First-principles data

unsupported 8-cation-layer (011) slab cleaved from ferroelectric o-HfO2 (Pca21), polar axis: c, adsorbed HCl: 3 per face, cell area: 37 Å² | one-shot HSE06 on r2SCAN+rVV10 orbitals and geometries (remark: not checked against measurements; it may have no barrier to the lower form; sensitive to the arrangement of H; only metastable; the k-mesh can miss a band edge) | ionization potential of the positively poled surface 7.57 eV | ionization energy of the negative polar surface 8.15 eV | electron affinity E_vac − EC on the side with positive bound polarization charge 3.17 eV | P− surface electron affinity 3.75 eV | calculated Eg (counting any surface states) 4.40 eV
unsupported 6-cation-layer (010) slab cleaved from ferroelectric o-Hf0.5Zr0.5O2 (Pca21), [001] polar axis, Hf and Zr on alternating atomic planes, HF adsorbed on both surfaces at 2 per 27 Å² each | HSE06 on r2SCAN+rVV10 geometries (remark: not checked against measurements; sensitive to the arrangement of H; the k-mesh can miss a band edge) | VBM depth below the mean vacuum level of the two faces 8.84 eV | EA (average of both surfaces) 3.07 eV | calculated Eg (counting any surface states) 5.77 eV
isolated slab with 5 metal-atom layers built from bulk Fm-3m ZrO2 in the (111) orientation, at +1.5% biaxial strain, bare, held to its symmetry | r2SCAN+rVV10 (remark: the same calculation in HSE06 missed its lab check; keeps its phase only while its symmetry is held; the k-mesh can miss a band edge) | ionization energy from the bulk VBM averaged over both surfaces 7.05 eV